[LAK on r²SCAN geometries] bulk GaP (F-43m) in which 3.12% of the gallium sites are occupied by aluminum (impurity density 7.7×10²⁰ cm⁻³), neutral dopants arranged periodically, fixed undoped r2SCAN cell, without spin-orbit interaction (remark: not checked against measurements): VBM shift upon doping, with host-core alignment = -0.015 eV, band-unfolding weight of the VBM state = 100 %, Al-projected weight of the valence-band edge = 0.4 %, change in CBM energy due to doping, with the host atom cores as reference = -0.009 eV, remaining spectral weight at the bottom of the conduction band = 99 %, aluminum character of the conduction band edge = 1.2 %
[PBEsol on r²SCAN geometries] VN in P-6m2, bismuth substitutional on vanadium (remark: not checked against measurements): solution energy of Bi relative to bulk Bi and bulk V = 9.50 eV
[HISS] an Al vacancy near the interface of Si3N4 on the polar faces of Al0.25Ga0.75N, 3.2 Å into the Al0.25Ga0.75N from interface 1, the metal face, (0001), of Al0.25Ga0.75N against Si3N4, at a site bonded to 4 N (remark: one site in one model; the defect moves or rebonds away from this site; the same calculation in HSE06 missed its lab check): effective correlation energy U_eff at charge state -1 = 0.49 eV
[DFT (r2SCAN)] amorphous multicomponent oxide with In, Ga and Zn cations in a mole ratio of 3:2:1, In atom (bonded to 5 O; to 6 O without the defect; 2.50 Å from the defect) at an O vacancy (charge 0; the missing O was bonded to 3 In; nearest metals In at 1.9 Å, In at 1.9 Å, In at 2.5 Å, In at 3.0 Å and Ga at 3.4 Å) (remark: not checked against measurements; a learned potential made the glass; with the core hole its sign may differ): ΔEB(In 1s, initial state) with respect to the pristine-film In average = -0.06 eV, initial-state In 1s core-level shift (CLS) from the same atom's binding energy in the pristine structure = 0.40 eV
[transition-state theory with Eckart tunneling on PW6B95-D3(BJ)//ωB97X-D3(BJ)] gas-phase oxidative addition MoHCp(CO)2 + CH3OH → MoH2(CH3O)Cp(CO)2 (remark: the same calculation in ωB97M-V missed its lab check on rates; may be far slower at low pressure): log10 rate constant (cm3 molecule-1 s-1, 100 °C, high-P limit) = -17.5, log10 rate constant (cm3 molecule-1 s-1, 200 °C, high-P limit) = -16.9, log10 rate constant (cm3 molecule-1 s-1, 300 °C, high-P limit) = -16.5, log10 rate constant (cm3 molecule-1 s-1, 400 °C, high-P limit) = -16.2
[r²SCAN+rVV10//rev-vdW-DF2] reaction CCCC* → 2 C2* on Sc/Si-terminated ScSi(010) (axes c < a < b) (remark: not checked against measurements): ΔE_rxn (species adsorbed separately) = -0.47 eV
[DD-PBE0 on HSE06 geometries] ordered Hf0.5Zr0.5O2 in Pc, pair made of an aluminum substitutional on hafnium and a tantalum substitutional on hafnium, ferroelectric orthorhombic phase with alternating (001) planes of Hf and Zr, q = -1, S = 1/2, near-C1 symmetry: combined contribution of all aluminum atoms to the net spin magnetisation = 0.00 electrons, combined contribution of all hafnium atoms to the net spin magnetisation = 0.02 electrons, combined contribution of all oxygen atoms to the net spin magnetisation = 0.23 electrons, combined contribution of all tantalum atoms to the net spin magnetisation = 0.68 electrons, combined contribution of all zirconium atoms to the net spin magnetisation = 0.08 electrons
[LAK on r²SCAN geometries] amorphous Ga-Zn oxide (Ga:Zn = 5:1), O atom (bonded to 1 Ga and 3 Zn at 1.79 to 2.38 Å), defect-free, quenched sample 6 (remark: such values missed their lab check; a learned potential made the glass): nuclear quadrupole coupling constant C_Q of ¹⁷O = -3.52 MHz
[HISS] ZnO, pair made of a gallium substitutional on zinc and a vacancy on the zinc sublattice, spin-polarized, total moment 2 μB at charge state +1 and 1 μB at charge state 0: ΔQ (+1/0) = 2.77 amu^½ Å, maximum ionic displacement between the +1 and 0 charge states = 0.19 Å
[DD-PBE0 on HSE06 geometries] α-Al2O3 in R-3c, Cl on O's site next to Mg on Al's site, charge +1, spin 1/2, about C1 symmetry, nucleus: Mg with 4 O at 1.86 to 2.22 Å and 1 Cl at 2.32 Å, part of the defect, 2.62 Å from the atom with the most spin (remark: this charge is never the stable one; the isotropic part lacks core polarization): ²⁵Mg isotropic hyperfine coupling constant = 1.19 MHz, b(²⁵Mg) = (A∥ − a)/2 = -0.21 MHz
[r²SCAN+rVV10//rev-vdW-DF2] reaction ZrCpCl3* + Si* → ZrCpCl2* + SiCl* on Si-terminated ZrSi2(021) (axes c < a < b) (remark: this method puts whole depositions too far uphill): ΔE_rxn (species adsorbed separately) = -0.71 eV
[DFT (r2SCAN)] amorphous multicomponent oxide with In, Ga and Zn cations in a mole ratio of 2:1:3, O atom (bonded to 3 In and 1 Zn; 2.68 Å from the defect) at interstitial H (charge -1; as H on metal; nearest metals In at 1.8 Å, Ga at 1.9 Å, Zn at 2.5 Å, Zn at 3.2 Å and In at 3.3 Å) (remark: not checked against measurements; a learned potential made the glass; usually not the lowest form at this charge; includes a lasting rearrangement of the glass; without the cell's charged background, about 0.2 eV higher per unit of positive charge; with the core hole its sign may differ): ΔEB(O 1s, initial state) with respect to the pristine-film O average = 0.21 eV, initial-state O 1s core-level shift (CLS) from the same atom's binding energy in the pristine structure = -0.15 eV
[PBEsol on r²SCAN geometries] Re atom occupying an Ru site in amorphous Ru50Ti50, arithmetic mean over sites (remark: the same calculation in r2SCAN missed its lab check; a learned potential made the glass; sites were chosen for an easy hop of the host's atom): ΔQ relative to Ru self-diffusion (ΔEm − Eb, vacancy mechanism, Eb > 0 for attraction) = 0.02 eV
[DFT (r2SCAN)] N_O point defect close to the interface of amorphous Al2O3 on amorphous In3GaZn2O8, site in the amorphous Al2O3 film, 0.2 Å off interface 1, CN = 3 (Al) (remark: one site in one model; not converged with the cell's size; the same calculation in HSE06 missed its lab check): effective correlation energy U_eff at charge state +1 = 0.07 eV
[r²SCAN on HSE06 geometries] beta-Si3N4 in P63/m, interstitial Rh, charge 0, spin 1/2, about C1 symmetry, nucleus: N with 3 Si at 1.75 Å, 2.58 Å from the atom with the most spin: CQ(¹⁴N) = -1.58 MHz, local spin population from Voronoi analysis = 0.032 electrons
[TASK on r²SCAN+rVV10 geometries] short-circuited TiN(111)/Hf0.5Zr0.5O2(001)/TiN(111) capacitor with a polar Pca2_1 film and Ti-terminated electrodes, 8 cation planes thick, ordered alloy, rock-salt TiN strained to fit the film, abrupt single-domain model, polarization counted from cubic fluorite, with Nb in place of all the outermost cations and 1/2 O added for each outermost cation at its top interface, at the bottom electrode (remark: the same calculation in r2SCAN+rVV10 missed its lab check; includes any change in the interface's bonding): electron barrier change ΔΦn upon polarization switching (away from the electrode minus toward it) = 0.73 eV
[ωB97M-V/SMD//B3LYP-D4 with 12 explicit outer waters] aqueous ligand substitution [Zr(OH)4(H2O)2] + C3H7NO2 → [Zr(C3H7NO2)(OH)4(H2O)] + H2O, ligand, in any protonation state: β-alaninate (remark: not checked against measurements, and ωB97M-V/SMD's mean absolute error on binding constants is 2.5 log units): log Keq at 25 °C = 3.8, standard reaction Gibbs energy at 25 °C = -21.5 kJ/mol
[r²SCAN+rVV10] (2×1) Si0.5Ge0.5(100) with one hydrogen atom chemisorbed on each atom of the surface dimers, etch step (*Ge)(*Si)(*SiH)GeF + HF(g) → (*Ge)(*Si)GeF2 + *SiH2 (HF breaking the Ge-Si dimer bond), Ge with F at 1.77 Å, Si at 2.40 and 2.46 Å and Ge at 2.44 Å in the initial state, 2.46 Å bond ruptured, 1.22 nm² per cell (remark: one random arrangement of the alloy): Ge-F distance at the transition state (a bond that the reaction forms) = 2.17 Å, Si-H distance at the transition state (a bond that the reaction forms) = 2.07 Å, scissile F–H bond length in the transition structure = 1.01 Å, scissile Ge–Si bond length in the transition structure = 3.16 Å, lower-bound value of the transition structure's imaginary frequency = 229 1/cm
[ωB97M-V//ωB97X-D3(BJ)] the gas-phase dissociative ionization e⁻ + InMe(SMe) → InMe + SMe⁺ (rearranged) + 2 e⁻ (remark: not checked against measurements): minimum energy thermochemically required for the reaction at 0 K = 9.40 eV
[r²SCAN on HSE06 geometries] monoclinic HfO2, osmium substitutional on hafnium, charge +1, spin 3/2, about C1 symmetry, nucleus: O with 1 Os at 1.94 Å and 2 Hf at 2.11 Å, 1.94 Å from the atom with the most spin (remark: in a test radical the isotropic part was over 25% off the all-electron value): isotropic hyperfine parameter a for ¹⁷O = -6.04 MHz, anisotropic part b of the ¹⁷O hyperfine interaction (A∥ = a_iso + 2b) = -3.94 MHz
[RPBE//rev-vdW-DF2] the reaction IrO(acac)* → IrO* + acac* on Ir(100), acac: acetylacetonate (remark: this method puts whole depositions too far uphill): ΔE_rxn (species adsorbed separately) = -1.41 eV
[r²SCAN+rVV10] polar orthorhombic (Pca21) HfO2 with Pr on 6.25% of the cation sites and compensating vacancies on 1.56% of the O sites, zero stress, one Hf30Pr2O63 SQS supercell, coherent switching path through the t-phase (remark: the tetragonal structure is distorted): average displacement of the anions with respect to the cations = 0.533 Å, effective charge of an anion over its travel = -1.94 e
[PBEsol on rescaled r²SCAN geometries] ScAl3 in Pm-3m, freestanding 1.3 nm thick membrane with (110) surface orientation, made, ordered array of 4.2 fluorine adatoms per nm² on the upper face of 9 atomic layers ending in aluminum on both sides (remark: not checked against measurements): fluorine adsorption energy ΔE_ads per adatom (referenced to ½ F2, negative if favorable, without zero-point correction) = -4.52 eV
[LAK on r²SCAN geometries] amorphous InGaZnO4 of low density (4.75 g/cm³), O atom (bonded to 1 In and 2 Ga; 2.58 Å from the defect) at an O vacancy holding two H (charge 0; as two H on metals; the missing O was bonded to 2 In, 1 Ga and 1 Zn; nearest metals In at 2.0 Å, Ga at 2.3 Å, Zn at 2.6 Å, In at 2.6 Å and Zn at 3.5 Å) (remark: such values missed their lab check; a learned potential made the glass; includes a lasting rearrangement of the glass): nuclear quadrupole coupling constant C_Q of ¹⁷O = -5.28 MHz